Q: What does DFT (r2SCAN) give for copper cobalt tin sulphide (I4̄2m, #121)?
A: The EFG Vzz (Cu) is -1.05 ×10²¹ V/m², the EFG asymmetry parameter η at the Cu site is 0.10, the magnitude of e²qQ/h at the Cu site is 5.58 MHz, the highest zero-field quadrupole resonance frequency of the Cu nuclei is 2.79 MHz, the EFG Vzz (Co) is 1.59 ×10²¹ V/m² and the EFG asymmetry parameter η at the Co site is 0.04.

Task: estimate the DFT (r2SCAN) result for Rb₂Zn₃ScF₁₂ (R3̄m, #166).
Answer: EFG Vzz (Rb) -0.03 ×10²¹ V/m², EFG Vzz (Zn) -3.55 ×10²¹ V/m², EFG asymmetry parameter η at the Zn site 0.36, magnitude of e²qQ/h at the Zn site 10.5 MHz, highest zero-field quadrupole resonance frequency of the Zn nuclei 3.07 MHz and EFG Vzz (Sc) 1.67 ×10²¹ V/m²